Calculated properties

We ran DFT-r2SCAN on Li diffusion via vacancies in cubic Al₃Sc (scandium trialuminide) in Pm-3m (substituting for Al, as a complex with a vacant Al site) (remark: this method missed its lab check) and found that its activation energy for diffusion with a frozen-in vacancy concentration is 1.18 eV.
When substitutional F at the O site in a-InGaZnO with In:Ga:Zn = 2:1:3 (EF at the conduction band edge, referenced to half the total energies of F₂ and O₂) is calculated with DD-PBE0 (remark: a learned potential made the glass; not checked against measurements; some of its traps are shallow in r2SCAN, and may ionise in a larger cell), the std. dev. of formation energy over sites, q = -1 is 0.44 eV.
When the gas-phase dissociative ionization e⁻ + SiMe2(NMe2)2 → SiMe2(NMe2)⁺ + NMe2 + 2 e⁻ is calculated with ωB97M-V//ωB97X-D3(BJ) (remark: not checked against measurements), the thermochemical threshold at 0 K is 9.48 eV.
When free-electron attachment to vapor-phase CHF=CH with dissociation into CHFC and H⁻ (parent molecule: 2-fluorovinyl radical) is calculated with PBE0-D3(BJ)//ωB97X-D3(BJ) (remark: not checked against measurements), the thermochemical threshold at 0 K is 3.65 eV.
When N on O's site in amorphous In-Ga oxide (In:Ga = 3:1) (at an O site originally bonded to Ga at 1.85 Å, In at 2.17 Å, In at 2.31 Å, In at 2.32 Å) is calculated with HSE06 (relaxed in HSE06) (remark: a learned potential made the glass; not checked against measurements, and a related check on crystals missed; one site in one model), the reaction energy Er for occupying the vacant O site from ½N₂ (charge state going from 0 to -1, electron chemical potential at the CBM, negative if downhill) is 0.14 eV and the reaction energy Er for occupying the vacant O site from ½N₂ (charge state going from +2 to -1, electron chemical potential at the CBM, negative if downhill) is 0.03 eV.
We ran rev-vdW-DF2//r²SCAN+rVV10 on Mo(C6H6)2 adsorbed on a full inhibitor layer of acetylacetone (enol) (bound by Hacac + OH* → C5H7O2* + H2O; 3.6 per nm²) on amorphous Al₂O₃ with 7.2 OH/nm² (supercell area of 1.11 nm²) (remark: not checked against measurements; a structure isn't fully relaxed; one patch of a glass that a learned potential made; the slab has a lower form) and found that its non-dissociative adsorption energy (negative if bound) is -0.58 eV.
When Ta(C₂H₄)Br₄/Al₃Ta(110) (Al-terminated) is calculated with rev-vdW-DF2, the net charge of the adsorbed species by Bader analysis is -1.94 e, the work-function difference between the surface with and without the adsorbate, one adsorbate per 1.4 nm² is 0.93 eV and the maximum harmonic vibrational wavenumber of the adsorbate is 3067 cm^-1.
We ran ωB97M-V with measured sublimation enthalpies on the reaction Ru(dmpd)2(g) + 39/2 O2(g) → Ru(s) + 14 CO2(g) + 11 H2O(g) (dmpd: 2,4-dimethylpentadienyl) (remark: this method missed its lab check) and found that its ΔH_298K for the reaction is -84.61 eV.
We ran r²SCAN-D4//ωB97X-D3(BJ) on the gas-phase reaction ZnCl₂ + HCOOH → Zn(HCOO)Cl + HCl and found that its enthalpy change from reactants to products at 298 K is 24.3 kJ/mol.
When an isolated Li⁰–Ru⁰ atom pair (lowest-energy state found, zero impact parameter, as a function of c.m. collision energy) is calculated with scalar-relativistic PBE0 (remark: not checked against measurements), the minimum internuclear distance at a collision energy of 1 eV is 1.635 Å, the minimum internuclear distance at a collision energy of 3 eV is 1.437 Å, the minimum internuclear distance at a collision energy of 10 eV is 1.166 Å, the minimum internuclear distance at a collision energy of 30 eV is 0.943 Å, the minimum internuclear distance at a collision energy of 100 eV is 0.701 Å and the minimum internuclear distance at a collision energy of 300 eV is 0.4984 Å.
We ran scalar-relativistic MP2 on an isolated Cr⁰–Rh⁰ atom pair (lowest-energy state found, zero impact parameter, as a function of c.m. collision energy) (remark: not checked against measurements) and found that its minimum internuclear distance at a collision energy of 100 eV is 1.006 Å, its minimum internuclear distance at a collision energy of 300 eV is 0.801 Å, its minimum internuclear distance at a collision energy of 1000 eV is 0.598 Å and its minimum internuclear distance at a collision energy of 3000 eV is 0.4158 Å.
We ran LAK on r²SCAN geometries on an O atom (bonded to 2 In and 2 Zn; 3.81 Å from the defect) at an O vacancy holding two H (charge +2; as one H on metal and a hydroxyl; the missing O was bonded to 2 In and 2 Zn; nearest metals Zn at 1.8 Å, Zn at 2.3 Å, In at 2.5 Å, In at 2.6 Å and Zn at 2.8 Å) in non-crystalline In-Zn oxide of metal composition In:Zn = 1:3 (remark: such values missed their lab check; a learned potential made the glass) and found that its C_Q(¹⁷O) is 1.85 MHz.